Calculated properties

We ran PBEsol on Mg5NbO6 in C2/m and found that its Poisson's ratio from the Hill-averaged bulk and shear moduli is 0.271, its longitudinal sound speed in the polycrystalline material is 7.884 km s⁻¹, its shear sound speed (polycrystalline) is 4.418 km s⁻¹ and its θD from elastic constants is 684.4 K.

When Ti6PdAg in Pm-3 is calculated with r2SCAN, the Poisson's ratio from the Hill-averaged bulk and shear moduli is 0.347, the longitudinal sound speed in the polycrystalline material is 5.605 km s⁻¹, the shear sound speed (polycrystalline) is 2.711 km s⁻¹ and the θD from elastic constants is 356.9 K.

We ran PBEsol on tetragonal TiPtAuZn in I-4m2, tetragonal and found that its Poisson's ratio from the Hill-averaged bulk and shear moduli is 0.437.

When cubic trigold nitride in Pm-3m, cubic is calculated with PBEsol, the Poisson's ratio from the Hill-averaged bulk and shear moduli is 0.408, the longitudinal sound speed in the polycrystalline material is 3.393 km s⁻¹, the shear sound speed (polycrystalline) is 1.337 km s⁻¹ and the θD from elastic constants is 168.9 K.

When cubic Ba2ZrPtO6 in Fm-3m, cubic is calculated with r2SCAN, the Poisson's ratio from the Hill-averaged bulk and shear moduli is 0.267, the longitudinal sound speed in the polycrystalline material is 6.221 km s⁻¹, the shear sound speed (polycrystalline) is 3.510 km s⁻¹ and the θD from elastic constants is 483.6 K.

We ran GAM on hexagonal CaAuSb in P63mc, hexagonal and found that its Poisson's ratio from the Hill-averaged bulk and shear moduli is 0.298, its longitudinal sound speed in the polycrystalline material is 3.028 km s⁻¹, its shear sound speed (polycrystalline) is 1.623 km s⁻¹ and its θD from elastic constants is 179.3 K.

When cubic MgK2ZnH6 in Fm-3m, cubic is calculated with B3LYP, the Poisson's ratio from the Hill-averaged bulk and shear moduli is 0.263, the longitudinal sound speed in the polycrystalline material is 5.448 km s⁻¹, the shear sound speed (polycrystalline) is 3.089 km s⁻¹ and the θD from elastic constants is 442.2 K.

When cubic MgHfRuPt in F-43m, cubic is calculated with HSE06, the Poisson's ratio from the Hill-averaged bulk and shear moduli is 0.265, the longitudinal sound speed in the polycrystalline material is 4.956 km s⁻¹, the shear sound speed (polycrystalline) is 2.804 km s⁻¹ and the θD from elastic constants is 367.7 K.

We ran HSE06 on cubic Ti6ZnGa in Pm-3, cubic and found that its Poisson's ratio from the Hill-averaged bulk and shear moduli is 0.237, its longitudinal sound speed in the polycrystalline material is 6.402 km s⁻¹, its shear sound speed (polycrystalline) is 3.757 km s⁻¹ and its θD from elastic constants is 491.2 K.

We ran BLYP on cubic Pb4GeSn3 in P-43m, cubic and found that its Poisson's ratio from the Hill-averaged bulk and shear moduli is 0.310, its longitudinal sound speed in the polycrystalline material is 2.558 km s⁻¹, its shear sound speed (polycrystalline) is 1.343 km s⁻¹ and its θD from elastic constants is 128.6 K.

When cubic Pt7Sn in Fm-3m, cubic is calculated with PBEsol, the Poisson's ratio from the Hill-averaged bulk and shear moduli is 0.393, the longitudinal sound speed in the polycrystalline material is 4.117 km s⁻¹, the shear sound speed (polycrystalline) is 1.729 km s⁻¹ and the θD from elastic constants is 233.3 K.

When cubic NaAgS in F-43m, cubic is calculated with PBEsol, the Poisson's ratio from the Hill-averaged bulk and shear moduli is 0.321, the longitudinal sound speed in the polycrystalline material is 4.141 km s⁻¹, the shear sound speed (polycrystalline) is 2.126 km s⁻¹ and the θD from elastic constants is 261.5 K.

When cubic Zn3Te2Cl2 in I213, cubic is calculated with PBE0-1/3+SOC, the Poisson's ratio from the Hill-averaged bulk and shear moduli is 0.381.

When orthorhombic HfTi2C in Cmmm, orthorhombic is calculated with PBEsol, the Poisson's ratio from the Hill-averaged bulk and shear moduli is 0.275, the longitudinal sound speed in the polycrystalline material is 5.463 km s⁻¹, the shear sound speed (polycrystalline) is 3.042 km s⁻¹ and the θD from elastic constants is 407.2 K.

We ran PBEsol on orthorhombic CdVAlO4 in Imma, orthorhombic and found that its Poisson's ratio from the Hill-averaged bulk and shear moduli is 0.361, its longitudinal sound speed in the polycrystalline material is 6.788 km s⁻¹, its shear sound speed (polycrystalline) is 3.162 km s⁻¹ and its θD from elastic constants is 477.2 K.

We ran LDA on cubic RaHfO3 in Pm-3m, cubic and found that its Poisson's ratio from the Hill-averaged bulk and shear moduli is 0.243, its longitudinal sound speed in the polycrystalline material is 5.663 km s⁻¹, its shear sound speed (polycrystalline) is 3.298 km s⁻¹ and its θD from elastic constants is 448.2 K.